compound, system, theory, remark, ¹¹⁵In isotropic hyperfine coupling constant [MHz], ¹¹⁵In A-tensor principal value (smallest by absolute value) [MHz], second-strongest principal hyperfine coupling to the indium-115 nucleus [MHz], ¹¹⁵In hyperfine coupling tensor principal component (largest in magnitude) [MHz]
a-InGaZnO₄, "In atom (neighbours O at 2.10, 2.10, 2.12, 2.15 and 2.18 Å; nearest metal In at 3.19 Å; 4.06 Å from the defect) at interstitial H (charge 0; as H on metal; nearest metals Zn at 2.0 Å, Ga at 2.5 Å, Zn at 2.6 Å, Ga at 2.8 Å and Ga at 3.2 Å)", r²SCAN, a learned potential made the glass; the structure isn't a minimum in HSE06; this method's Ga and In couplings were 30 to 70% too small in two measured radicals; the isotropic part lacks core polarization; this form is never the stable one in HSE06, 46.7, 40.2, 40.6, 59.3
amorphous In-Ga-Zn-O (In:Ga:Zn = 4:2:3), "In atom (neighbours O at 2.08, 2.08, 2.10, 2.14 and 2.22 Å; nearest metal Zn at 2.97 Å; 3.18 Å from the defect) at interstitial H (charge 0; as H on metal; nearest metals Zn at 1.7 Å, In at 2.4 Å, Zn at 3.0 Å, In at 3.2 Å and Zn at 3.2 Å)", LAK on r2SCAN geometries, a learned potential made the glass; the structure isn't a minimum in HSE06; the isotropic part lacks core polarization; this form is never the stable one in HSE06, -36.1, -35.3, -36.1, -36.9
amorphous In-Ga-Zn-O (In:Ga:Zn = 1:2:1), "In atom (neighbours O at 2.03, 2.13, 2.13 and 2.22 Å; nearest metal Ga at 2.93 Å; 2.25 Å from the defect) at an O vacancy (charge +1; the missing O was bonded to 2 In and 1 Ga; nearest metals Ga at 1.9 Å, In at 2.2 Å, In at 2.3 Å, Zn at 2.9 Å and In at 3.7 Å)", LAK on r2SCAN geometries, not checked against measurements; a learned potential made the glass; the isotropic part lacks core polarization; this form is never the stable one in HSE06, 409, 385, 387, 454
amorphous In-Ga-Zn-O (In:Ga:Zn = 4:1:1), "In atom (neighbours O at 2.04, 2.08, 2.15, 2.17 and 2.19 Å; nearest metal Ga at 2.99 Å; 4.38 Å from the defect) at an O vacancy holding one H (charge 0; as H on metal; the missing O was bonded to 2 In, 1 Ga and 1 Zn; nearest metals Zn at 1.9 Å, In at 1.9 Å, Zn at 2.7 Å, In at 2.7 Å and In at 3.5 Å)", HSE06 on r2SCAN geometries, not checked against measurements; a learned potential made the glass; it may ionize in a larger cell; this method's Ga and In couplings were 30 to 70% too small in two measured radicals; the isotropic part lacks core polarization; this form is never the stable one in HSE06, 57.8, 56.4, 56.6, 60.4
amorphous In-Zn oxide (In:Zn = 1:3), "In atom (neighbours O at 2.04, 2.07, 2.08 and 2.10 Å; nearest metal Zn at 3.10 Å; 2.45 Å from the defect) at an O vacancy (charge +1; the missing O was bonded to 2 In and 2 Zn; nearest metals Zn at 1.8 Å, Zn at 2.3 Å, In at 2.4 Å, In at 2.6 Å and Zn at 2.8 Å)", r²SCAN, not checked against measurements; a learned potential made the glass; it may ionize in a larger cell; this method's Ga and In couplings were 30 to 70% too small in two measured radicals; the isotropic part lacks core polarization; this form is never the stable one in HSE06, 178, 175, 175, 185
amorphous In-Ga-Zn-O (In:Ga:Zn = 2:3:1), "In atom (neighbours O at 2.02, 2.05, 2.06 and 2.13 Å; nearest metal Ga at 3.24 Å; 2.78 Å from the defect) at an O vacancy (charge +1; the missing O was bonded to 2 In and 2 Ga; nearest metals Ga at 1.9 Å, In at 2.3 Å, Ga at 2.5 Å, In at 2.8 Å and In at 3.6 Å)", LAK on r2SCAN geometries, not checked against measurements; a learned potential made the glass; it may ionize in a larger cell; the isotropic part lacks core polarization; this form is never the stable one in HSE06, 70.0, 66.0, 68.0, 76.0
amorphous indium-zinc oxide (5:1 In:Zn), "In atom (neighbours O at 2.13, 2.19, 2.20, 2.23 and 2.32 Å; nearest metal In at 3.06 Å; 1.85 Å from the defect) with the most spin in its sphere at an O vacancy (charge +1; the missing O was bonded to 3 In; nearest metals In at 1.9 Å, In at 2.0 Å, In at 2.1 Å, In at 3.5 Å and In at 3.8 Å)", r²SCAN, not checked against measurements; a learned potential made the glass; it may ionize in a larger cell; this method's Ga and In couplings were 30 to 70% too small in two measured radicals; the isotropic part lacks core polarization; this form is never the stable one in HSE06, 1308, 1270, 1272, 1383
amorphous In-Ga-Zn-O (In:Ga:Zn = 5:1:6), "In atom (neighbours O at 2.11, 2.14, 2.16, 2.20, 2.26 and 2.28 Å; nearest metal Zn at 2.90 Å; 5.02 Å from the defect) at an O vacancy (charge +1; the missing O was bonded to 1 In, 1 Ga and 1 Zn; nearest metals Zn at 1.7 Å, Ga at 1.9 Å, In at 2.7 Å, Zn at 3.3 Å and Zn at 3.3 Å)", HSE06 on r2SCAN geometries, not checked against measurements; a learned potential made the glass; it may ionize in a larger cell; this method's Ga and In couplings were 30 to 70% too small in two measured radicals; the isotropic part lacks core polarization; this form is never the stable one in HSE06, 84.0, 79.9, 80.2, 92.0
amorphous In-Ga-Zn-O (In:Ga:Zn = 3:1:2), "In atom (neighbours O at 2.13, 2.16, 2.22, 2.26 and 2.36 Å; nearest metal Zn at 3.09 Å; 2.0 Å from the defect) with the most spin in its sphere at an O vacancy (charge +1; the missing O was bonded to 1 In and 2 Zn; nearest metals In at 2.0 Å, Zn at 2.1 Å, Zn at 2.2 Å, In at 3.3 Å and Ga at 3.5 Å)", r²SCAN, not checked against measurements; a learned potential made the glass; this method's Ga and In couplings were 30 to 70% too small in two measured radicals; the isotropic part lacks core polarization; this form is never the stable one in HSE06, 2747, 2676, 2679, 2884
amorphous In-Ga-Zn-O (In:Ga:Zn = 1:1:2), "In atom (neighbours O at 2.04, 2.10, 2.11 and 2.19 Å; H at 1.85 Å; nearest metal Zn at 2.91 Å; 1.85 Å from the defect) at interstitial H (charge 0; as H on metal; nearest metals Zn at 1.7 Å, In at 1.8 Å, Zn at 2.7 Å, Ga at 3.3 Å and In at 3.4 Å)", LAK on r2SCAN geometries, a learned potential made the glass; the structure isn't a minimum in HSE06; the isotropic part lacks core polarization; this form is never the stable one in HSE06, -138, -111, -148, -157
amorphous In-Ga-Zn-O (In:Ga:Zn = 2:1:3), "In atom (neighbours O at 2.03, 2.10, 2.30 and 2.44 Å; nearest metal In at 2.99 Å; 1.72 Å from the defect) with the most spin in its sphere at an O vacancy holding one H (charge 0; as H on metal; the missing O was bonded to 2 In, 1 Ga and 1 Zn; nearest metals In at 1.7 Å, In at 1.8 Å, Ga at 2.5 Å, Zn at 2.6 Å and Zn at 3.2 Å)", LAK on r2SCAN geometries, not checked against measurements; a learned potential made the glass; the isotropic part lacks core polarization; this form is never the stable one in HSE06, 2171, 2068, 2074, 2371
amorphous In-Ga-Zn-O (In:Ga:Zn = 1:3:2), "In atom (neighbours O at 2.06, 2.06, 2.07, 2.23 and 2.38 Å; nearest metal Ga at 3.05 Å; 3.43 Å from the defect) at an O vacancy (charge +1; the missing O was bonded to 1 In, 1 Ga and 1 Zn; nearest metals Ga at 1.7 Å, Zn at 2.0 Å, In at 2.5 Å, Ga at 3.1 Å and In at 3.4 Å)", LAK on r2SCAN geometries, not checked against measurements; a learned potential made the glass; the isotropic part lacks core polarization; this form is never the stable one in HSE06, -36.3, -34.3, -36.9, -37.6
amorphous In-Ga-Zn-O (In:Ga:Zn = 2:1:2), "In atom (neighbours O at 2.09, 2.12, 2.13, 2.21, 2.23 and 2.46 Å; nearest metal Zn at 2.88 Å; 5.36 Å from the defect) at an O vacancy holding one H (charge 0; as H on metal; the missing O was bonded to 2 In and 1 Ga; nearest metals Ga at 1.6 Å, In at 1.8 Å, In at 3.2 Å, Ga at 3.2 Å and Zn at 3.5 Å)", r²SCAN, not checked against measurements; a learned potential made the glass; this method's Ga and In couplings were 30 to 70% too small in two measured radicals; the isotropic part lacks core polarization; this form is never the stable one in HSE06, 68.8, 67.4, 67.5, 71.7
amorphous indium-zinc oxide (2:1 In:Zn), "In atom (neighbours O at 2.02, 2.06, 2.07 and 2.09 Å; nearest metal Zn at 3.16 Å; 2.63 Å from the defect) at an O vacancy (charge +1; the missing O was bonded to 2 In and 2 Zn; nearest metals In at 1.8 Å, Zn at 2.3 Å, Zn at 2.6 Å, In at 2.6 Å and Zn at 3.3 Å)", HSE06 on r2SCAN geometries, not checked against measurements; a learned potential made the glass; it may ionize in a larger cell; this method's Ga and In couplings were 30 to 70% too small in two measured radicals; the isotropic part lacks core polarization; this form is never the stable one in HSE06, -22.2, -20.1, -22.0, -24.5